Computed values

r2SCAN+rVV10 with HSE06 band edges gives Li on Mg's site in Mg4Te3S [Pmn21] (site 4b at 0.23 0.68 0.0) (remark: further charges may be stable) an emission linewidth at 300 K for electron capture by the 0 charge state of 0.46 eV.